Simulation summary

The (112) surface of NbCuSi (Pnma) (slab: large) was studied in RPBE, where its DFT-RPBE adsorption energy E_ads of O equals -1.742 eV.
η6-Cu5Sn4 was studied in RPBE (remark: +0.90 eV and +0.74 eV on other faces), where its DFT-RPBE adsorption energy E_ads of O equals 0.602 eV.